Q: What does HSE06 on r2SCAN geometries give for an In atom (bonded to 6 O; 2.56 Å from the defect) at interstitial H (charge -1; as a hydroxyl; nearest metals Zn at 2.4 Å, Zn at 2.5 Å, In at 2.6 Å, Zn at 3.0 Å and Ga at 3.4 Å) in glassy InGaZnO4 (remark: such values missed their lab check, which had only other elements; a learned potential made the glass; metals trap two of the electrons, and in HSE06 such forms are almost never as stable as charge +1)?
A: The ¹¹⁵In C_Q is -213 MHz.